Q: What does hybrid DFT (HSE06) give for the Ag-Cu-Zn-Al compound AgCuZnAl (space group F-43m)?
A: The volume per atom is 14.7 Å^3/atom.

Task: estimate the hybrid DFT (HSE06) result for BaCd2Sb (space group P4mm).
Answer: lowest optical phonon frequency at Γ (imaginary shown as negative) 41.73 cm^-1

Q: What does hybrid DFT (HSE06) give for ordered PbS0.25Se0.5Te0.25 (space group R3m)?
A: The calculated band gap is 0.88 eV.

Q: What does hybrid DFT (HSE06) give for ordered Mg0.2Zn0.8S0.8Te0.2 (space group R3m)?
A: The calculated Eg (direct) is 1.294 eV and the harmonic mean of the directional hole effective masses is 0.327 m_e.

Task: estimate the HSE03 result for the Pd-Mg compound PdMg5 (space group P-62m).
Answer: volume per atom 19.7 Å^3/atom

Task: estimate the PET-OMat-S (machine-learned potential) result for the hafnium tantalum vanadium carbide Hf2TaVC4 (space group Cmmm) (remark: without LO-TO splitting).
Answer: highest Γ-point phonon frequency 760 cm^-1

Q: What does DFT (PBEsol) give for ordered In0.75Al0.25As0.5Sb0.5 (space group Cmm2) (uniaxially strained by -0.5% along [010]) (remark: without LO-TO splitting)?
A: The highest Γ-point phonon frequency is 307 cm^-1.

Q: What does DFT (PBEsol) give for Al2BNP2 (space group Cm) (using the Ga2BNP2 cell parameters)?
A: The calculated Eg (direct) is 0.308 eV.

Task: estimate the DFT (LDA) result for the Sr-In-Sn compound SrInSn4 (space group C2/m).
Answer: near-Fermi-level density of states (DOS, window half-width ≈ 0.4 eV) 0.419 states/eV per atom

Q: What does HSE06+D3(BJ) give for the hafnium titanium tin selenide Hf2TiSnSe8 (space group C2/m)?
A: The volume per atom is 23.2 Å^3/atom.

Task: estimate the BEEF-vdW result for the yttrium zirconium carbide Y2ZrC3 (space group C2/m).
Answer: volume per atom 15.2 Å^3/atom

Task: estimate the DFT (PBEsol) result for the aluminum vanadium oxide AlVO4 (space group F-43m).
Answer: volume per atom 21.2 Å^3/atom